1. the reaction Pt(CH2)(CH3)(cod)* → Pt(CH3)(cod)* + CH2* on Pt(111), cod: 1,5-cyclooctadiene: optB88-vdW//rev-vdW-DF2 (remark: the same calculation in rev-vdW-DF2 missed its lab check; an adsorbate's ring lies on the surface, and has nearly left its metal) activation barrier from the adsorbed reactant 0.36 eV
2. La,V-codoped polar orthorhombic HfO2 (Pca2₁) with 6.25% La and 6.25% V on the cation sites, mechanically free, single Hf28La2V2O64 SQS, monodomain, long axis as 1, polarization as 3, sign of P taken from the fluorite reference: DFT-LDA (remark: not checked against measurements; functionals disagree widely) piezoelectric constant e33 -1.91 C/m²
3. anosovite-type Ta3N5, Ta-site Sr (Sr(Ta)), substitutional on Wyckoff letter c (multiplicity 4), nitrogen coordination number 6, mean neighbour distance 2.08 Å: r2SCAN meta-GGA (remark: this charge state isn't settled) local moment on the Sr atom (charge 0, in its PAW sphere) 0.00 μB
4. adsorbate-free monoclinic HfO2(-111), one impact of a neutral 50 eV Ar atom, θ = 30°, impact parameters 1.97 Å to O at 1.0 Å below the top and 0.48 Å to Hf at 1.5 Å below the top, T = 0 K, snapshot at maximum force on the projectile: r2SCAN meta-GGA (remark: not checked against measurements; one trajectory, not a mean) potential energy (relative to the slab at rest and the projectile far away) 35.11 eV
5. dimerized Si(100) slab (2×1 reconstruction, one terminal H per dimer atom), band of the Si-H stretch of SiH bonded to three Si (3 modes per cell) at the reacting site before the step Si-H* + CoCp2 → Si-C5H5* + CoH(C5H5), in-plane cell area of 1.2 nm²: rev-vdW-DF2 mean length of the stretching bonds 1.505 Å
6. sixth intermediate in the aqueous cleavage of the Ge-O bond of Ge(OH)3-OSiH3 (a cluster model of SiGe's oxide) by oxalic acid, 3 further explicit waters, etchant at 1 mol/L, associative path; at this point: adduct: ωB97M-V/SMD//B3LYP-D4 Ge-O Wiberg bond order (bond to the leaving group) 0.32, intrinsic atomic orbital charge on the central Ge 1.70 e, intrinsic atomic orbital charge on the leaving O -0.82 e
7. adsorption system of NO on hydroxylated In2O3(111) (bixbyite), 3.4 bridging OH nm^-2, molecular adsorption, coverage 0.56 nm⁻²: r2SCAN+rVV10 (remark: not checked against measurements) adsorption energy (negative if bound) -0.42 eV
8. reaction Ru(acac)2(CO)2(g) + 3/2 HCHO(g) → Ru(s) + 3 C2H2(g) + 15/2 CO(g) + 11/2 H2(g), acac: acetylacetonate: ωB97M(2) with measured sublimation enthalpies (remark: the same calculation in ωB97M-V missed its lab check) reaction enthalpy at 298 K 12.22 eV
9. non-crystalline SiO2 with 4.1 surface OH per nm², reaction O-H* + O-GeH3* → (O)2GeH2* + H2 (later ligand exchange; following O-H* + Ge2H6 → O-GeH3* + GeH4; the grafted Ge is bonded to one O of the surface; GeH3 = germyl), A = 1.45 nm² per surface cell: r2SCAN+rVV10 (remark: not checked against measurements; one patch of a glass that a learned potential made) reaction energy (to the separated products, at the best site found) 0.09 eV
10. one excess Mn atom in organosilicate low-k dielectric (SiCOH) with 1/4 of bridges as CH2, EF = Eg/2 above the VBM: r2SCAN meta-GGA (remark: not checked against measurements; the glass is a bond-switching model; no lower charge was tried) most stable charge state 0.00 e
11. the reaction CHNH2* → NH2* + CH* on Al/Cu-terminated η2-CuAl(001) (axes b < c < a): r2SCAN+rVV10//rev-vdW-DF2 (remark: the same calculation in rev-vdW-DF2 missed its lab check) activation barrier from the adsorbed reactant 1.06 eV
12. cubic GaAs, Ru in an interstitial position (Ru(i)), net magnetization 1 μB (q = +1), 2 μB (q = 0): DD-r2SCAN (remark: such values missed their lab check) emission width at 0 K (electron capture at charge +1) 0.11 eV
13. amorphous Ga2O3, O atom (neighbours Ga at 1.80 Å (which has 4 O), Ga at 1.87 Å (4 O), Ga at 2.13 Å (6 O)), defect-free, quenched sample 8, 1 eV broadening, energy scale calibrated to ZnO's measured peak: r2SCAN with half a core hole (remark: such values missed their lab check; a learned potential made the glass) onset of the O K-edge absorption (where the cross-section reaches 0.25 Mb) 532.08 eV, centroid of the O K-edge absorption (over 528 to 548 eV) 539.23 eV, peak energy of the O K-edge absorption (1st of 2 peaks) 535.1 eV, peak energy of the O K-edge absorption (2nd of 2 peaks) 539.0 eV
14. (100) germanium with a 2×1 dimer reconstruction and every dimer atom singly H-terminated, etch step (*Ge)2(*GeH)Ge(OH) + H2O(g) + NH3(g) → (*Ge)(*GeH)Ge(OH)2 + *GeH + NH3(g) (H2O breaking the Ge-Ge back bond, with NH3 as the proton's relay), simulation cell of 1.28 nm²: HSE06-D3(BJ)//r2SCAN+rVV10 (remark: r2SCAN+rVV10 missed its lab check on barriers; a barrierless path may exist) activation barrier (from the adsorbed state) 1.97 eV, transition-state energy (relative to the separated reactants) 0.94 eV, reverse barrier (from the adsorbed products) 0.79 eV
15. amorphous In-Ga-Zn oxide (In:Ga:Zn = 3:2:1), O atom (bonded to 2 In and 1 Ga; 2.73 Å from the defect) at interstitial H (charge +1; as a hydroxyl; nearest metals Zn at 2.3 Å, Ga at 2.4 Å, In at 2.6 Å, Ga at 3.0 Å and In at 3.0 Å): LAK on r2SCAN geometries (remark: such values missed their lab check; a learned potential made the glass) quadrupole coupling C_Q of ¹⁷O -3.50 MHz
16. rhombohedral Bi2Te3 in R-3m, Be on Bi's site: HSE06 hybrid DFT distance from the Be atom to its nearest neighbour, Te (charge -1) 2.40 Å, displacement of the Be atom from the lattice site (charge -1) 1.19 Å